Calculated properties

monoclinic Br2I6NbTa in C2 was studied in DFT (LDA) (remark: doubtful: it includes the strain energy of another functional's geometry), where its enthalpy of formation equals -0.92 eV per atom.
triclinic As14Au2Te19 in P1 (intermediate pair) was studied in rVV10 (remark: doubtful: the cells may differ in a second way, such as a distortion that only some of them made, so their differences needn't come from the stated change), where its defect pairing energy (negative when pairing is favourable) equals -0.285 eV.
the (110) cubic intermetallic MnRuCoSn surface in F-43m (4.3 Å thin film) was studied in N12 (remark: doubtful: it includes the strain energy of another functional's geometry), where its surface energy γ equals 1.89 J/m2.
Within DFT (r2SCAN), the (110) tetragonal intermetallic Ca5Ga surface in P4/mmm (10.6 Å thin film) is found to have a density of electronic states g(E) within roughly 0.2 eV on either side of the Fermi level of 0.873 states/eV per atom.
Within OFR2, hexagonal intermetallic SrAg2Al3 in P6/mmm is found to have a density of electronic states g(E) within roughly 0.4 eV on either side of the Fermi level of 0.284 states/eV per atom.
A cadmium substitutional on gold in hexagonal SrAuSi (strontium gold silicide) in P-6m2 (substitution level 1/8) was studied in r²SCAN+SOC, where its density of electronic states g(E) within roughly 0.4 eV on either side of the Fermi level equals 0.460 states/eV per atom.
Within DFT (r2SCAN), monoclinic Pd5S2 (palladium sulfide) in C2/c is found to have an enthalpy of formation of -0.26 eV per atom.
Within r²SCAN+rVV10, an arsenic substitutional on phosphorus in monoclinic H2MnO7P2 in C2/c (substitution level 1/8) is found to have a M_tot per cell of 20 μ_B and a largest local spin magnetic moment μ_spin of 4.373 μ_B.
A neutral zinc-on-aluminum antisite in rhombohedral Zn2InAl3O8 (zinc indium aluminum oxide) in R-3m (28-atom simulation cell, with respect to the elemental phases) was studied in MS-B86bl (remark: doubtful: it includes the strain energy of another functional's geometry), where its E_form equals 6.08 eV.
Within DFT (r2SCAN), the (110) face of orthorhombic Ti2GaGe3 (titanium gallium germanide) in Amm2 (7.7 Å thin film) is found to have an avg. NN distance rNN of 2.569 Å, a film thickness t from the outermost nuclear positions of 6.811 Å and a smallest interatomic separation of 2.477 Å.
Within hybrid DFT (HSE06), the (001) face of orthorhombic NbCoGe (niobium cobalt germanide) in Pnma (14.2 Å thin film) is found to have a computed bandgap energy of 0.00 eV.
Within MVS, monoclinic MgSn3O4 (magnesium tin oxide) in C2/m (remark: doubtful) is found to have an average electron effective mass of 0.77 m0.
orthorhombic intermetallic NbW2Rh3Al6 in Cmmm was studied in DFT (PBEsol), where its density of electronic states g(E) within roughly 0.4 eV on either side of the Fermi level equals 0.508 states/eV per atom, its G_VRH equals 76.66 GPa, its Hill-averaged Young's modulus equals 202.7 GPa, its ω_max(Γ) of the simulation cell equals 377.2 1/cm, its alloy formation enthalpy from the P4/mmm parent compounds NbRhAl2 and WRhAl2 equals -5.448 meV atom⁻¹ and its isotropic Poisson ratio (VRH) equals 0.322.
Within hybrid DFT (HSE06), a (100) film of WIr3 (about 9 Å thick ({0001} on the underlying hexagonal axes), with Rh for the outermost Ir) is found to have a computed bandgap energy of 0.00 eV.
tetragonal Ce4CuGa6Pd8Pt in I-42m was studied in MS0 (remark: doubtful: the cells may be in different spin or electronic states, so their differences needn't come from the stated change), where its total magnetic moment per atom equals 0.21 μB/atom.
Within HSE06+D3, a 2D slab of trigonal AgP2ScSe6 in P-31c (2L) is found to have a cleaving energy of 0.22 J/m2.
A neutral phosphorus-on-boron antisite in tetragonal BCo2LaP in I4mm (25-atom simulation cell, with respect to the elemental phases) was studied in r²SCAN-L (remark: doubtful: it includes the strain energy of another functional's geometry), where its E_form equals -1.00 eV.
Within hybrid DFT (HSE06), the (101) face of tetragonal VMo2B2 (vanadium molybdenum boride) in P4/mbm (9.6 Å thin film) is found to have a density of electronic states g(E) within roughly 0.2 eV on either side of the Fermi level of 0.380 states/eV per atom.
Within DD-r²SCANH, monoclinic strontium tungsten oxide in C2/c is found to have a computed largest energy gap near the Fermi level of 7.593 eV and a computed occupied-unoccupied gap of 7.593 eV.
A bromine substitutional on selenium (site 2 of 3) in triclinic Rb2SSb2Se3 in P1 (substitution level 1/12) was studied in DFT (r2SCAN), where its computed largest energy gap near the Fermi level equals 0.952 eV and its computed occupied-unoccupied gap equals 0.952 eV.
Within hybrid DFT (HSE06), a (101) thin film of intermetallic CaY4Pt5 (thickness ≈ 10 Å, indexed as {510} in the underlying cubic cell, Ni substituted for the outermost Pt) is found to have a density of electronic states g(E) within roughly 0.2 eV on either side of the Fermi level of 0.457 states/eV per atom.
Within v2-sregTM, the (100) orthorhombic intermetallic AuAg surface in Pmma (11.9 Å thin film) is found to have a work function of 4.84 eV.
Within DFT (r2SCAN), a carbon substitutional on nitrogen (site 4 of 6) in trigonal HfZr4MoN6 (hafnium zirconium molybdenum nitride) in P3m1 (substitution level 1/24) is found to have a lattice constant a of 3.128 Å, a length of lattice vector c of 16.49 Å, a ⟨d⟩ from the doped site to its 6 NNs of 2.265 Å and a change in average atomic volume of 0.311 %.
Within DFT (PBEsol), orthorhombic intermetallic Ag3GaAl2 in Pmmn (remark: doubtful) is found to have a density of electronic states g(E) within roughly 0.4 eV on either side of the Fermi level of 0.229 states/eV per atom.